Computed values

At the strained cells' levels (r2SCAN, without spin-orbit coupling) level, MgGeAs2 (#122) shows a hole deformation potential of 1.9 eV.